DFT results

Zr2Si2TeSe (space group P4mm) (+2% biaxial strain in the (110) plane, other dimensions held) was studied in DFT-PBEsol, where its lowest optical phonon at the zone centre (negative if imaginary) equals 85.60 cm⁻¹.